SOGGA predicts that Fr<sub>2</sub>TaOCl<sub>5</sub> (I4mm) (remark: doubtful: it includes the strain energy of another functional's geometry) has a formation energy from the elements of -1.88 eV atom⁻¹.

GGA-PBEsol predicts that Fe<sub>3</sub>Co<sub>2</sub> (P4/mmm) has a formation energy from the elements of -0.03 eV atom⁻¹.

MACE-MPA-0 (machine-learned potential) predicts that Cu<sub>4</sub>AlGa<sub>3</sub>Se<sub>2</sub>Te<sub>6</sub> (P1) has a formation energy from the elements of -0.35 eV atom⁻¹.

vdW-DF-C09 predicts that ScIrGa (P-62m) (remark: doubtful: it includes the strain energy of another functional's geometry) has a formation energy from the elements of -0.84 eV atom⁻¹.

DFT-LDA predicts that Na<sub>2</sub>LiMoO<sub>3</sub>F<sub>3</sub> (R3) has a formation energy from the elements of -2.70 eV atom⁻¹.

GGA-PBEsol predicts that PbSn<sub>2</sub>Se<sub>2</sub>Te (P3m1) has a formation energy from the elements of -0.42 eV atom⁻¹.

PET-MAD-S 1.6+D3(BJ) (machine-learned potential) gives W<sub>2</sub>S<sub>2</sub>TeSe (Imm2) a formation energy from the elements of -0.65 eV atom⁻¹.

DFT-LDA predicts that Cs<sub>2</sub>TiClBr<sub>5</sub> (I4mm) (remark: doubtful: it includes the strain energy of another functional's geometry) has a formation energy from the elements of -1.92 eV atom⁻¹.

GGA-PBEsol predicts that Ga<sub>2</sub>ScAlO<sub>6</sub> (R3) has a formation energy from the elements of -2.64 eV atom⁻¹.

TPSS gives Ba<sub>2</sub>As<sub>5</sub>P (Cm) (remark: doubtful: it includes the strain energy of another functional's geometry) a formation energy from the elements of -0.69 eV atom⁻¹.

GGA-PBEsol predicts that DyY2PdIn5 (Amm2) has a formation energy from the elements of -0.65 eV atom⁻¹.

MACE-MPA-0 (machine-learned potential) gives Ga<sub>2</sub>Al<sub>3</sub>O<sub>8</sub> (C2/m) a formation energy from the elements of -2.54 eV atom⁻¹.

HSE06+D3(BJ) predicts that W<sub>2</sub>VSnS<sub>8</sub> (Imm2) (remark: doubtful: it includes the strain energy of another functional's geometry) has a formation energy from the elements of -0.75 eV atom⁻¹.

DFT-LDA gives Ba<sub>2</sub>SiSe<sub>2</sub>S<sub>2</sub> (P2<sub>1</sub>/m) (remark: doubtful: it includes the strain energy of another functional's geometry) a formation energy from the elements of -1.58 eV atom⁻¹.

rev-vdW-DF2 predicts that WSeS (Cm) has a formation energy from the elements of -0.76 eV atom⁻¹.

r²SCAN predicts that Pt<sub>10</sub>SeS<sub>7</sub> (P1) has a formation energy from the elements of -0.42 eV atom⁻¹.